Computed values

Calculations on BaSrGa2 (P-1) (P-1 order with 67% unlike pairs) with r²SCAN yield a calculated bandgap energy of 0.00 eV.
Calculations on trigonal AlNiTlF6 (P312) (+2.4% biaxial strain in the (0001) plane) with mBJ yield an average electron effective mass of 6.55 m_e.